GaTe, free-standing 2D crystal, biaxial strain ε_∥ = +1.5% / DFT-PBE / conduction-band effective mass 0.12 m_0
CaCu2O4 (space group I41/a), -1.5% equibiaxial strain in (001) / DFT (r2SCAN) / conduction-band effective mass 2.53 m_0
Mg3HgF8 (space group C2/m) / DFT-PBE / conduction-band effective mass 0.67 m_0
ordered In0.25Ga0.625Al0.125N (space group Cm), +3% equibiaxial strain in (100) / DFT-PBE / conduction-band effective mass 0.10 m_0